LAK on r2SCAN geometries run on amorphous oxide with a metal composition of In:Ga:Zn = 10:1:1, Ga atom (bonded to 5 O; 3.50 Å from the defect) at interstitial H (charge -1; as H on metal; nearest metals In at 1.8 Å, Zn at 2.7 Å, In at 2.9 Å, In at 3.3 Å and Ga at 3.3 Å) (remark: such values missed their lab check; a learned potential made the glass; the structure isn't a minimum in HSE06; usually not the lowest form at this charge) finished: quadrupole coupling C_Q of ⁷¹Ga = 22.9 MHz
LAK on r2SCAN geometries run on amorphous oxide with a metal composition of In:Ga:Zn = 1:4:1, Ga atom (bonded to 3 O and 1 H; to 4 O without the defect; 1.48 Å from the defect) at an O vacancy holding one H (charge -1; as H on metal; the missing O was bonded to 2 Ga and 1 Zn; nearest metals Ga at 1.5 Å, Ga at 1.5 Å, Zn at 2.1 Å, Zn at 3.5 Å and Zn at 3.6 Å) (remark: such values missed their lab check; a learned potential made the glass; metals trap two of the electrons, and in HSE06 such forms are almost never as stable as charge +1) finished: quadrupole coupling C_Q of ⁷¹Ga = 9.5 MHz
r2SCAN run on amorphous oxide with a metal composition of In:Ga:Zn = 2:1:2, Ga atom (bonded to 4 O; to 5 O without the defect; 2.10 Å from the defect) at an O vacancy (charge 0; the missing O was bonded to 2 In and 2 Ga; nearest metals In at 1.9 Å, Ga at 2.1 Å, Ga at 2.2 Å, In at 2.4 Å and Zn at 2.9 Å) (remark: such values missed their lab check; a learned potential made the glass; it may ionize in a larger cell) finished: quadrupole coupling C_Q of ⁷¹Ga = 30.6 MHz, field-gradient asymmetry η = 0.59
LAK on r2SCAN geometries run on amorphous Ga-Zn-O with Ga:Zn = 2:1, Ga atom (bonded to 4 O; 3.81 Å from the defect) at interstitial H (charge -1; as a hydroxyl; nearest metals Ga at 2.4 Å, Ga at 2.4 Å, Ga at 2.6 Å, Ga at 2.9 Å and Ga at 3.0 Å) (remark: such values missed their lab check; a learned potential made the glass; metals trap two of the electrons; includes a lasting rearrangement of the glass) finished: quadrupole coupling C_Q of ⁷¹Ga = 19.6 MHz
HSE06 on r2SCAN geometries run on amorphous oxide with a metal composition of In:Ga:Zn = 3:1:1, Ga atom (bonded to 5 O at 1.87 to 2.09 Å), undefected host, quenched structure no. 7 (remark: such values missed their lab check; a learned potential made the glass) finished: quadrupole coupling C_Q of ⁷¹Ga = -27.9 MHz
r2SCAN run on amorphous oxide with a metal composition of In:Ga:Zn = 3:2:1, Ga atom (bonded to 4 O at 1.84 to 1.93 Å), undefected host, quenched structure no. 8 (remark: such values missed their lab check; a learned potential made the glass) finished: quadrupole coupling C_Q of ⁷¹Ga = 8.1 MHz, field-gradient asymmetry η = 0.14
HSE06 on r2SCAN geometries run on amorphous In-Ga-O with In:Ga = 2:1, Ga atom (bonded to 6 O; 3.41 Å from the defect) at an O vacancy holding one H (charge -1; as H on metal; the missing O was bonded to 2 In and 1 Ga; nearest metals Ga at 1.5 Å, In at 2.0 Å, In at 2.6 Å, In at 3.2 Å and Ga at 3.2 Å) (remark: such values missed their lab check; a learned potential made the glass; it may ionize in a larger cell; metals trap two of the electrons, and in HSE06 such forms are almost never as stable as charge +1; the sign means little, as η is near 1) finished: quadrupole coupling C_Q of ⁷¹Ga = 13.2 MHz
HSE06 on r2SCAN geometries run on amorphous Ga-Zn-O with Ga:Zn = 5:1, Ga atom (bonded to 4 O at 1.79 to 1.88 Å) (the higher in coupling of 2 such), undefected host, quenched structure no. 8 (remark: such values missed their lab check; a learned potential made the glass) finished: quadrupole coupling C_Q of ⁷¹Ga = -19.1 MHz
LAK on r2SCAN geometries run on Ga2O3 with an amorphous structure, Ga atom (bonded to 5 O; 2.48 Å from the defect) at an O vacancy (charge +2; the missing O was bonded to 3 Ga; nearest metals Ga at 2.2 Å, Ga at 2.5 Å, Ga at 2.5 Å, Ga at 3.0 Å and Ga at 3.6 Å) (remark: such values missed their lab check; a learned potential made the glass; the sign means little, as η is near 1) finished: quadrupole coupling C_Q of ⁷¹Ga = 12.4 MHz
r2SCAN run on InGaZnO4 with an amorphous structure, Ga atom (bonded to 4 O; 2.21 Å from the defect) at an O vacancy with one H 3.4 Å away (charge -1; as H on metal; the missing O was bonded to 3 In and 1 Ga; the metals nearest to the vacant site are Ga at 1.5 Å, Zn at 1.9 Å, Ga at 2.2 Å, Zn at 3.2 Å and Ga at 3.3 Å) (remark: such values missed their lab check; a learned potential made the glass; metals trap two of the electrons, and in HSE06 such forms are almost never as stable as charge +1) finished: quadrupole coupling C_Q of ⁷¹Ga = 24.4 MHz, field-gradient asymmetry η = 0.64
r2SCAN run on amorphous oxide with a metal composition of In:Ga:Zn = 5:1:3, Ga atom (bonded to 4 O at 1.79 to 1.94 Å), undefected host, quenched structure no. 5 (remark: such values missed their lab check; a learned potential made the glass; the sign means little, as η is near 1) finished: quadrupole coupling C_Q of ⁷¹Ga = -20.3 MHz, field-gradient asymmetry η = 0.96
r2SCAN run on amorphous Ga-Zn-O with Ga:Zn = 1:1, Ga atom (with a share of the trapped electrons; neighbours O at 1.86, 1.90 and 1.95 Å; nearest metal Zn at 2.40 Å; 4.0 Å from the defect) at interstitial H (charge -1; as a hydroxyl; nearest metals Zn at 2.4 Å, Ga at 2.4 Å, Zn at 2.4 Å, Zn at 2.6 Å and Ga at 3.2 Å) (remark: such values missed their lab check; a learned potential made the glass; metals trap two of the electrons; includes a lasting rearrangement of the glass) finished: quadrupole coupling C_Q of ⁷¹Ga = -23.8 MHz, field-gradient asymmetry η = 0.64
r2SCAN run on amorphous oxide with a metal composition of In:Ga:Zn = 2:3:1, Ga atom (bonded to 4 O; 3.21 Å from the defect) at interstitial H (charge +1; as a hydroxyl; nearest metals Ga at 2.4 Å, Ga at 2.5 Å, Ga at 3.2 Å, Ga at 3.2 Å and In at 3.5 Å) (remark: such values missed their lab check; a learned potential made the glass; includes a lasting rearrangement of the glass) finished: quadrupole coupling C_Q of ⁷¹Ga = 24.0 MHz, field-gradient asymmetry η = 0.39
r2SCAN run on amorphous In-Ga-O with In:Ga = 1:5, Ga atom (bonded to 4 O; 3.85 Å from the defect) at an O vacancy holding two H (charge 0; as two H on metals; the missing O was bonded to 3 Ga; nearest metals Ga at 2.0 Å, Ga at 2.1 Å, Ga at 2.5 Å, Ga at 3.4 Å and In at 3.5 Å) (remark: such values missed their lab check; a learned potential made the glass; the sign means little, as η is near 1) finished: quadrupole coupling C_Q of ⁷¹Ga = -13.7 MHz, field-gradient asymmetry η = 0.97
r2SCAN run on amorphous oxide with a metal composition of In:Ga:Zn = 1:3:2, Ga atom (bonded to 4 O at 1.83 to 1.94 Å), undefected host, quenched structure no. 6 (remark: such values missed their lab check; a learned potential made the glass) finished: quadrupole coupling C_Q of ⁷¹Ga = 21.6 MHz, field-gradient asymmetry η = 0.05
r2SCAN run on amorphous oxide with a metal composition of In:Ga:Zn = 2:1:3, Ga atom (with a share of the trapped electrons; neighbours O at 1.87, 1.88 and 1.92 Å; nearest metal Zn at 2.39 Å; 3.56 Å from the defect) at an O vacancy holding one H (charge -1; as H on metal; the missing O was bonded to 1 In and 3 Zn; nearest metals Zn at 2.0 Å, Zn at 2.2 Å, In at 2.2 Å, Zn at 2.4 Å and Zn at 3.2 Å) (remark: such values missed their lab check; a learned potential made the glass; it may ionize in a larger cell; metals trap two of the electrons, and in HSE06 such forms are almost never as stable as charge +1) finished: quadrupole coupling C_Q of ⁷¹Ga = -16.3 MHz, field-gradient asymmetry η = 0.29
HSE06 on r2SCAN geometries run on amorphous In-Ga-Zn oxide (In:Ga:Zn = 1:2:1), Ga atom (bonded to 4 O; 3.78 Å from the defect) at an O vacancy (charge 0; the missing O was bonded to 2 In, 1 Ga and 1 Zn; nearest metals Zn at 1.7 Å, In at 2.1 Å, In at 2.1 Å, Ga at 2.5 Å and In at 3.3 Å) (remark: such values missed their lab check; a learned potential made the glass) finished: quadrupole coupling C_Q of ⁷¹Ga = 13.9 MHz
r2SCAN run on amorphous In-Ga-O with In:Ga = 1:2, Ga atom (bonded to 4 O at 1.76 to 1.95 Å), undefected host, quenched structure no. 4 (remark: such values missed their lab check; a learned potential made the glass) finished: quadrupole coupling C_Q of ⁷¹Ga = 23.2 MHz, field-gradient asymmetry η = 0.39
HSE06 on r2SCAN geometries run on amorphous oxide with a metal composition of In:Ga:Zn = 1:1:2, Ga atom (bonded to 4 O; 3.15 Å from the defect) at interstitial H (charge -1; as H on metal; nearest metals Zn at 1.6 Å, Zn at 1.9 Å, Ga at 2.5 Å, Zn at 2.6 Å and Ga at 3.0 Å) (remark: such values missed their lab check; a learned potential made the glass; usually not the lowest form at this charge) finished: quadrupole coupling C_Q of ⁷¹Ga = -7.5 MHz
r2SCAN run on amorphous Ga-Zn-O with Ga:Zn = 1:2, Ga atom (bonded to 4 O; 3.67 Å from the defect) at an O vacancy holding one H (charge -1; as H on metal; the missing O was bonded to 3 Ga; nearest metals Ga at 1.5 Å, Ga at 1.9 Å, Ga at 2.0 Å, Zn at 2.5 Å and Zn at 3.4 Å) (remark: such values missed their lab check; a learned potential made the glass; it may ionize in a larger cell; metals trap two of the electrons, and in HSE06 such forms are almost never as stable as charge +1; the sign means little, as η is near 1) finished: quadrupole coupling C_Q of ⁷¹Ga = -8.2 MHz, field-gradient asymmetry η = 0.90
r2SCAN run on amorphous oxide with a metal composition of In:Ga:Zn = 3:1:2, Ga atom (bonded to 5 O; 3.53 Å from the defect) at interstitial H (charge -1; as a hydroxyl; nearest metals Ga at 2.3 Å, Zn at 2.5 Å, In at 2.6 Å, In at 2.8 Å and Zn at 2.8 Å) (remark: such values missed their lab check; a learned potential made the glass; it may ionize in a larger cell; metals trap two of the electrons, and in HSE06 such forms are almost never as stable as charge +1; the sign means little, as η is near 1) finished: quadrupole coupling C_Q of ⁷¹Ga = -9.7 MHz, field-gradient asymmetry η = 0.94
LAK on r2SCAN geometries run on amorphous In-Ga-Zn oxide (In:Ga:Zn = 1:3:6), Ga atom (bonded to 4 O; 3.96 Å from the defect) at an O vacancy holding one H (charge -1; as H on metal; the missing O was bonded to 1 Ga and 3 Zn; nearest metals Zn at 1.9 Å, Zn at 2.0 Å, Ga at 2.1 Å, Zn at 2.7 Å and Ga at 2.8 Å) (remark: such values missed their lab check; a learned potential made the glass; metals trap two of the electrons, and in HSE06 such forms are almost never as stable as charge +1) finished: quadrupole coupling C_Q of ⁷¹Ga = 21.0 MHz
LAK on r2SCAN geometries run on amorphous In-Ga-O with In:Ga = 3:1, Ga atom (bonded to 4 O; 3.87 Å from the defect) at interstitial H (charge -1; as H on metal; nearest metals Ga at 1.7 Å, In at 2.0 Å, Ga at 2.6 Å, In at 3.6 Å and Ga at 3.7 Å) (remark: such values missed their lab check; a learned potential made the glass; usually not the lowest form at this charge) finished: quadrupole coupling C_Q of ⁷¹Ga = 10.1 MHz
r2SCAN run on amorphous Ga-Zn-O with Ga:Zn = 1:5, Ga atom (bonded to 4 O at 1.79 to 1.89 Å), undefected host, quenched structure no. 4 (remark: such values missed their lab check; a learned potential made the glass) finished: quadrupole coupling C_Q of ⁷¹Ga = -17.1 MHz, field-gradient asymmetry η = 0.73